Computed values

r²SCAN ΔSCF predicts that a Ga atom (neighbours O at 1.91, 1.93, 1.95 and 2.05 Å; H at 1.59 Å; nearest metal Ga at 3.00 Å; 1.59 Å from the defect) at an O vacancy holding one H (charge -1; as H on metal; the missing O was bonded to 1 In, 1 Ga and 1 Zn; nearest metals Zn at 1.5 Å, Ga at 1.8 Å, In at 2.0 Å, Ga at 2.7 Å and Zn at 3.5 Å) in amorphous oxide with a metal composition of In:Ga:Zn = 2:1:1 (remark: not checked against measurements; a learned potential made the glass; the structure isn't a minimum in HSE06; it may ionize in a larger cell; metals trap two of the electrons, and in HSE06 such forms are almost never as stable as charge +1; without the cell's charged background, about 0.2 eV higher per unit of positive charge) has a Ga 2p chemical shift in binding energy, referenced to the average of all Ga sites in the defect-free film of -0.65 eV.